Computed values

## amorphous InGaZnO4 of low density (5.53 g/cm³), O atom (bonded to 1 In and 2 Ga; 3.63 Å from the defect) at an O vacancy holding two H (charge +2; as one H on metal and a hydroxyl; the missing O was bonded to 2 In and 2 Zn; nearest metals In at 1.9 Å, In at 2.1 Å, Zn at 2.4 Å, Zn at 3.1 Å and Ga at 3.6 Å)
HSE06 on r2SCAN geometries results
remark: such values missed their lab check; a learned potential made the glass
quadrupole coupling C_Q of ¹⁷O: 5.97 MHz

## amorphous InGaZnO_x (In/Ga/Zn molar ratio 1/3/2), O atom (bonded to 3 In and 1 Zn; 3.94 Å from the defect) at interstitial H (charge -1; as a hydroxyl; nearest metals Zn at 2.4 Å, Zn at 2.5 Å, Zn at 2.8 Å, In at 2.9 Å and Ga at 2.9 Å)
r2SCAN results
remark: such values missed their lab check; a learned potential made the glass; metals trap two of the electrons, and in HSE06 such forms are almost never as stable as charge +1
quadrupole coupling C_Q of ¹⁷O: 3.06 MHz
field-gradient asymmetry η: 0.30

## amorphous InGaZnO_x (In/Ga/Zn molar ratio 1/1/4), O atom (bonded to 2 Ga and 1 Zn at 1.85 to 1.92 Å), melt-quench model no. 1, without defects
HSE06 on r2SCAN geometries results
remark: such values missed their lab check; a learned potential made the glass
quadrupole coupling C_Q of ¹⁷O: 5.76 MHz

## amorphous InGaZnO_x (In/Ga/Zn molar ratio 2/1/1), O atom (bonded to 4 In; 3.66 Å from the defect) at interstitial H (charge +1; as a hydroxyl; nearest metals Ga at 2.5 Å, Zn at 2.6 Å, In at 2.7 Å, Zn at 2.8 Å and In at 3.0 Å)
LAK on r2SCAN geometries results
remark: such values missed their lab check; a learned potential made the glass; includes a lasting rearrangement of the glass
quadrupole coupling C_Q of ¹⁷O: 2.98 MHz

## amorphous InGaZnO_x (In/Ga/Zn molar ratio 5/1/3), O atom (bonded to 2 In and 1 Ga; 3.20 Å from the defect) at interstitial H (charge +1; as a hydroxyl; nearest metals Ga at 2.4 Å, Zn at 2.5 Å, Zn at 2.6 Å, Zn at 3.1 Å and Ga at 3.2 Å)
HSE06 on r2SCAN geometries results
remark: such values missed their lab check; a learned potential made the glass; includes a lasting rearrangement of the glass
quadrupole coupling C_Q of ¹⁷O: 4.98 MHz

## amorphous In-Ga-Zn oxide (In:Ga:Zn = 2:2:1), O atom (bonded to 1 In, 1 Ga and 1 Zn at 1.82 to 2.08 Å), defect-free, quenched sample 5
r2SCAN results
remark: such values missed their lab check; a learned potential made the glass
quadrupole coupling C_Q of ¹⁷O: 4.95 MHz
field-gradient asymmetry η: 0.64

## amorphous In-Zn-O with In:Zn = 5:1, O atom (bonded to 3 In; 2.67 Å from the defect) at interstitial H (charge -1; as H on metal; nearest metals In at 1.9 Å, In at 2.0 Å, In at 2.2 Å, In at 3.2 Å and Zn at 3.3 Å)
r2SCAN results
remark: such values missed their lab check; a learned potential made the glass; usually not the lowest form at this charge
quadrupole coupling C_Q of ¹⁷O: 4.90 MHz
field-gradient asymmetry η: 0.09

## amorphous In-Ga-Zn oxide (In:Ga:Zn = 2:3:1), O atom (bonded to 1 In and 2 Ga at 1.84 to 2.27 Å), defect-free, quenched sample 1
r2SCAN results
remark: such values missed their lab check; a learned potential made the glass
quadrupole coupling C_Q of ¹⁷O: 4.29 MHz
field-gradient asymmetry η: 0.63